Relaxed structures from a DFT study of these cases:
- the reaction Ga* + F* + HI(g) → GaI* + HF(g) at a top Ga atom (originally bonded to 3 N and 3 F) on GaN(0001), with three F for every four top Ga atoms
- the reaction Ga* + F* + SiI4(g) → GaI* + SiFI3(g) at a top Ga atom (originally bonded to 3 N and 3 F) on GaN(0001), with three F for every four top Ga atoms
- a top Ga atom (originally bonded to 3 N and 3 F) carrying 1 I (the surface has 1 F fewer) on GaN(0001), with three F for every four top Ga atoms

They can include metastable forms and reference structures, such as a clean host or a free molecule. Learned potentials proposed many of the starting structures, and made any amorphous part.

A slab (F11Ga64H12IN64), relaxed in r2SCAN+rVV10 with the first 76 atoms held:
152
Lattice="12.7081 0 0 -6.3541 11.0056 0 0 0 30" pbc="T T F"
H 1.577 0.924 6
H 4.777 0.924 6
H 7.931 0.924 6
H 11.131 0.924 6
H 0 3.655 6
H 6.354 3.655 6
H -1.6 6.427 6
H 1.6 6.427 6
H 4.754 6.427 6
H 7.954 6.427 6
H -3.177 9.158 6
H 3.177 9.158 6
N 1.592 0.915 7.02
N 4.763 0.915 7.02
N 7.946 0.915 7.02
N 11.117 0.915 7.02
N 0 3.672 7.02
N 3.177 3.668 6.953
N 6.354 3.672 7.02
N 9.531 3.668 6.953
N -1.585 6.418 7.02
N 1.586 6.418 7.02
N 4.769 6.418 7.02
N 7.94 6.418 7.02
N -3.177 9.175 7.02
N 0 9.171 6.953
N 3.177 9.175 7.02
N 6.354 9.171 6.953
Ga 0 1.834 7.64
Ga 6.354 1.834 7.64
Ga 3.177 1.913 7.603
Ga 9.531 1.913 7.603
Ga -1.657 4.546 7.603
Ga 1.657 4.546 7.603
Ga 4.697 4.546 7.603
Ga 8.011 4.546 7.603
Ga -3.177 7.337 7.64
Ga 3.177 7.337 7.64
Ga 0 7.416 7.603
Ga 6.354 7.416 7.603
Ga -4.834 10.049 7.603
Ga -1.52 10.049 7.603
Ga 1.52 10.049 7.603
Ga 4.834 10.049 7.603
N 0 1.834 9.559
N 3.177 1.834 9.559
N 6.354 1.834 9.559
N 9.531 1.834 9.559
N -1.589 4.586 9.559
N 1.589 4.586 9.559
N 4.766 4.586 9.559
N 7.943 4.586 9.559
N -3.177 7.337 9.559
N 0 7.337 9.559
N 3.177 7.337 9.559
N 6.354 7.337 9.559
N -4.766 10.088 9.559
N -1.589 10.088 9.559
N 1.589 10.088 9.559
N 4.766 10.088 9.559
Ga 1.589 0.917 10.197
Ga 4.766 0.917 10.197
Ga 7.943 0.917 10.197
Ga 11.12 0.917 10.197
Ga 0 3.668 10.197
Ga 3.177 3.668 10.197
Ga 6.354 3.668 10.197
Ga 9.531 3.668 10.197
Ga -1.589 6.42 10.197
Ga 1.588 6.42 10.197
Ga 4.765 6.42 10.197
Ga 7.943 6.42 10.197
Ga -3.177 9.171 10.197
Ga 0 9.171 10.197
Ga 3.177 9.171 10.197
Ga 6.354 9.171 10.197
N 4.75 0.903 12.135
N 7.952 0.929 12.125
N 11.106 0.929 12.146
N 0.015 3.659 12.139
N 6.338 3.674 12.104
N 9.529 3.658 12.108
N -1.604 6.43 12.112
N 7.954 6.429 12.117
N 0.017 9.19 12.121
N 6.362 9.186 12.132
N 1.597 0.917 12.161
N 3.163 3.662 12.18
N 1.611 6.413 12.173
N 4.752 6.423 12.167
N 3.177 9.149 12.169
N -3.178 9.154 12.152
Ga 6.35 1.838 12.718
Ga -1.595 4.584 12.718
Ga 7.944 4.584 12.716
Ga -0.007 7.347 12.719
Ga 6.371 7.346 12.75
Ga -0.005 1.824 12.801
Ga 3.186 1.826 12.837
Ga 9.517 1.855 12.826
Ga 4.766 4.573 12.794
Ga -3.181 7.323 12.823
Ga -4.757 10.085 12.813
Ga -1.582 10.065 12.774
Ga 1.599 10.115 12.791
Ga 4.769 10.097 12.781
Ga 1.573 4.582 12.857
Ga 3.181 7.332 12.881
N 6.323 1.862 14.606
N -1.608 4.593 14.604
N 7.943 4.564 14.599
N -0.058 7.381 14.607
N -0.006 1.807 14.744
N 6.415 7.358 14.662
N -1.565 10.031 14.723
N 4.775 10.113 14.712
N 1.608 10.166 14.729
N 3.226 1.803 14.842
N 9.488 1.892 14.794
N 4.788 4.551 14.751
N -3.186 7.292 14.805
N -4.742 10.075 14.774
N 1.537 4.584 14.861
N 3.202 7.316 14.988
Ga 4.876 0.846 15.288
Ga 6.441 3.651 15.301
Ga -1.555 6.357 15.309
Ga 4.93 6.369 15.343
Ga 0.078 9.17 15.328
Ga 6.355 9.168 15.334
Ga 1.588 0.903 15.407
Ga 11.07 0.96 15.387
Ga -0.133 3.649 15.375
Ga 3.179 3.675 15.419
Ga 9.539 3.762 15.4
Ga 7.932 6.298 15.381
Ga -3.16 9.138 15.385
Ga 3.172 9.252 15.421
Ga 7.845 1.017 15.469
Ga 1.411 6.482 15.458
F 6.386 5.719 16.635
F 6.173 0.311 16.668
F 7.551 2.817 16.675
F -1.369 3.041 16.705
F 9.364 5.247 16.658
F -0.2 5.823 16.658
F 1.108 8.289 16.714
F 6.039 8.846 17.054
F -2.871 9.066 17.128
F 1.396 0.993 17.156
F 3.343 3.949 17.16
I 3.398 10.899 17.613

A slab (F11Ga64H12IN64), relaxed in r2SCAN+rVV10 with the first 76 atoms held:
152
Lattice="12.7081 0 0 -6.3541 11.0056 0 0 0 30" pbc="T T F"
H 1.577 0.924 6
H 4.777 0.924 6
H 7.931 0.924 6
H 11.131 0.924 6
H 0 3.655 6
H 6.354 3.655 6
H -1.6 6.427 6
H 1.6 6.427 6
H 4.754 6.427 6
H 7.954 6.427 6
H -3.177 9.158 6
H 3.177 9.158 6
N 1.592 0.915 7.02
N 4.763 0.915 7.02
N 7.946 0.915 7.02
N 11.117 0.915 7.02
N 0 3.672 7.02
N 3.177 3.668 6.953
N 6.354 3.672 7.02
N 9.531 3.668 6.953
N -1.585 6.418 7.02
N 1.586 6.418 7.02
N 4.769 6.418 7.02
N 7.94 6.418 7.02
N -3.177 9.175 7.02
N 0 9.171 6.953
N 3.177 9.175 7.02
N 6.354 9.171 6.953
Ga 0 1.834 7.64
Ga 6.354 1.834 7.64
Ga 3.177 1.913 7.603
Ga 9.531 1.913 7.603
Ga -1.657 4.546 7.603
Ga 1.657 4.546 7.603
Ga 4.697 4.546 7.603
Ga 8.011 4.546 7.603
Ga -3.177 7.337 7.64
Ga 3.177 7.337 7.64
Ga 0 7.416 7.603
Ga 6.354 7.416 7.603
Ga -4.834 10.049 7.603
Ga -1.52 10.049 7.603
Ga 1.52 10.049 7.603
Ga 4.834 10.049 7.603
N 0 1.834 9.559
N 3.177 1.834 9.559
N 6.354 1.834 9.559
N 9.531 1.834 9.559
N -1.589 4.586 9.559
N 1.589 4.586 9.559
N 4.766 4.586 9.559
N 7.943 4.586 9.559
N -3.177 7.337 9.559
N 0 7.337 9.559
N 3.177 7.337 9.559
N 6.354 7.337 9.559
N -4.766 10.088 9.559
N -1.589 10.088 9.559
N 1.589 10.088 9.559
N 4.766 10.088 9.559
Ga 1.589 0.917 10.197
Ga 4.766 0.917 10.197
Ga 7.943 0.917 10.197
Ga 11.12 0.917 10.197
Ga 0 3.668 10.197
Ga 3.177 3.668 10.197
Ga 6.354 3.668 10.197
Ga 9.531 3.668 10.197
Ga -1.589 6.42 10.197
Ga 1.588 6.42 10.197
Ga 4.765 6.42 10.197
Ga 7.943 6.42 10.197
Ga -3.177 9.171 10.197
Ga 0 9.171 10.197
Ga 3.177 9.171 10.197
Ga 6.354 9.171 10.197
N 7.946 0.935 12.112
N 11.104 0.899 12.124
N -0.005 3.666 12.106
N 6.351 3.691 12.139
N -1.596 6.407 12.139
N 1.6 6.429 12.115
N 4.753 6.439 12.149
N -0.018 9.177 12.107
N 3.173 9.154 12.116
N 6.368 9.177 12.147
N 1.612 0.92 12.172
N 4.758 0.924 12.17
N 3.19 3.653 12.163
N 9.527 3.652 12.154
N 7.968 6.416 12.153
N -3.188 9.167 12.175
Ga -0.016 1.829 12.724
Ga 1.585 4.594 12.733
Ga 0.007 7.341 12.726
Ga 1.585 10.095 12.701
Ga 9.529 1.817 12.815
Ga 6.371 1.851 12.763
Ga -1.588 4.563 12.774
Ga 4.763 4.611 12.804
Ga 7.948 4.58 12.814
Ga -3.158 7.332 12.834
Ga 3.157 7.348 12.832
Ga 6.368 7.334 12.776
Ga -4.775 10.096 12.849
Ga -1.585 10.082 12.797
Ga 4.752 10.064 12.769
Ga 3.187 1.84 12.885
N -0.079 1.848 14.61
N 1.556 4.606 14.625
N 0.012 7.359 14.628
N 1.569 10.098 14.576
N 6.416 1.878 14.675
N -1.575 4.535 14.733
N 6.391 7.325 14.705
N 4.722 10.026 14.696
N 9.529 1.787 14.786
N 4.76 4.649 14.761
N 7.957 4.568 14.776
N -3.102 7.315 14.829
N 3.119 7.364 14.796
N -1.561 10.064 14.756
N -4.795 10.115 14.852
N 3.213 1.843 14.991
Ga 11.135 0.827 15.336
Ga 0.06 3.641 15.294
Ga -1.452 6.355 15.279
Ga 0.093 9.157 15.295
Ga 7.934 0.814 15.388
Ga 4.93 0.884 15.358
Ga 9.542 3.628 15.382
Ga 6.337 3.681 15.358
Ga 3.12 3.808 15.417
Ga 1.53 6.389 15.449
Ga 7.97 6.406 15.388
Ga 4.738 6.492 15.379
Ga -3.163 9.184 15.415
Ga 3.068 9.233 15.434
Ga 6.291 9.155 15.38
Ga 1.428 1.009 15.458
F 6.355 0.246 16.645
F -0.056 5.793 16.645
F 12.495 0.361 16.69
F 1.175 2.794 16.669
F 2.899 5.235 16.723
F 1.303 8.465 16.661
F 2.944 10.837 16.655
F 5.904 3.38 17.058
F 9.83 3.501 17.122
F 7.934 6.428 17.149
F -3.051 9.433 17.163
I 5.063 8.071 17.608

A slab (F11Ga64H12IN64), relaxed in r2SCAN+rVV10 with the first 76 atoms held:
152
Lattice="12.7081 0 0 -6.3541 11.0056 0 0 0 30" pbc="T T F"
H 1.577 0.924 6
H 4.777 0.924 6
H 7.931 0.924 6
H 11.131 0.924 6
H 0 3.655 6
H 6.354 3.655 6
H -1.6 6.427 6
H 1.6 6.427 6
H 4.754 6.427 6
H 7.954 6.427 6
H -3.177 9.158 6
H 3.177 9.158 6
N 1.592 0.915 7.02
N 4.763 0.915 7.02
N 7.946 0.915 7.02
N 11.117 0.915 7.02
N 0 3.672 7.02
N 3.177 3.668 6.953
N 6.354 3.672 7.02
N 9.531 3.668 6.953
N -1.585 6.418 7.02
N 1.586 6.418 7.02
N 4.769 6.418 7.02
N 7.94 6.418 7.02
N -3.177 9.175 7.02
N 0 9.171 6.953
N 3.177 9.175 7.02
N 6.354 9.171 6.953
Ga 0 1.834 7.64
Ga 6.354 1.834 7.64
Ga 3.177 1.913 7.603
Ga 9.531 1.913 7.603
Ga -1.657 4.546 7.603
Ga 1.657 4.546 7.603
Ga 4.697 4.546 7.603
Ga 8.011 4.546 7.603
Ga -3.177 7.337 7.64
Ga 3.177 7.337 7.64
Ga 0 7.416 7.603
Ga 6.354 7.416 7.603
Ga -4.834 10.049 7.603
Ga -1.52 10.049 7.603
Ga 1.52 10.049 7.603
Ga 4.834 10.049 7.603
N 0 1.834 9.559
N 3.177 1.834 9.559
N 6.354 1.834 9.559
N 9.531 1.834 9.559
N -1.589 4.586 9.559
N 1.589 4.586 9.559
N 4.766 4.586 9.559
N 7.943 4.586 9.559
N -3.177 7.337 9.559
N 0 7.337 9.559
N 3.177 7.337 9.559
N 6.354 7.337 9.559
N -4.766 10.088 9.559
N -1.589 10.088 9.559
N 1.589 10.088 9.559
N 4.766 10.088 9.559
Ga 1.589 0.917 10.197
Ga 4.766 0.917 10.197
Ga 7.943 0.917 10.197
Ga 11.12 0.917 10.197
Ga 0 3.668 10.197
Ga 3.177 3.668 10.197
Ga 6.354 3.668 10.197
Ga 9.531 3.668 10.197
Ga -1.589 6.42 10.197
Ga 1.588 6.42 10.197
Ga 4.765 6.42 10.197
Ga 7.943 6.42 10.197
Ga -3.177 9.171 10.197
Ga 0 9.171 10.197
Ga 3.177 9.171 10.197
Ga 6.354 9.171 10.197
N 7.959 0.899 12.124
N 11.116 0.934 12.112
N 0.004 3.691 12.139
N 6.36 3.666 12.106
N 1.601 6.439 12.148
N 4.754 6.429 12.115
N 7.95 6.407 12.139
N -0.014 9.177 12.147
N 3.18 9.154 12.116
N 6.372 9.177 12.107
N 1.596 0.924 12.17
N 4.742 0.92 12.172
N 3.165 3.653 12.163
N 9.536 3.652 12.154
N -1.614 6.415 12.153
N -3.166 9.167 12.175
Ga 6.371 1.829 12.725
Ga 4.769 4.594 12.734
Ga 6.347 7.341 12.727
Ga 4.768 10.094 12.701
Ga 9.534 1.816 12.816
Ga -0.016 1.851 12.762
Ga -1.593 4.579 12.814
Ga 1.591 4.611 12.804
Ga 7.943 4.563 12.774
Ga -3.196 7.332 12.835
Ga -0.014 7.334 12.775
Ga 3.197 7.348 12.831
Ga -4.769 10.082 12.797
Ga -1.58 10.096 12.849
Ga 1.602 10.064 12.77
Ga 3.168 1.841 12.885
N 6.435 1.848 14.611
N 4.799 4.607 14.625
N 6.342 7.36 14.629
N 4.783 10.097 14.576
N -0.061 1.878 14.673
N 7.93 4.535 14.733
N -0.038 7.325 14.704
N 1.63 10.026 14.695
N 9.534 1.787 14.786
N -1.602 4.567 14.776
N 1.594 4.649 14.762
N -3.252 7.315 14.828
N 3.233 7.364 14.795
N -4.794 10.065 14.757
N -1.56 10.115 14.853
N 3.143 1.844 14.99
Ga 7.929 0.826 15.338
Ga 6.294 3.642 15.294
Ga 7.805 6.354 15.279
Ga 6.259 9.158 15.295
Ga 11.129 0.814 15.388
Ga 1.425 0.886 15.354
Ga 9.521 3.628 15.382
Ga 0.018 3.68 15.358
Ga 3.235 3.809 15.418
Ga -1.617 6.406 15.387
Ga 1.615 6.493 15.378
Ga -3.192 9.184 15.415
Ga 0.061 9.154 15.38
Ga 3.284 9.232 15.434
Ga 4.928 1.009 15.46
Ga 4.824 6.391 15.451
F -0.012 0.242 16.641
F 6.414 5.792 16.646
F 6.563 0.362 16.691
F 5.178 2.794 16.668
F 3.458 5.236 16.724
F 5.045 8.462 16.66
F 3.4 10.837 16.654
F 0.455 3.372 17.056
F 9.235 3.501 17.123
F -1.579 6.423 17.149
F -3.307 9.423 17.164
I 1.289 8.071 17.607
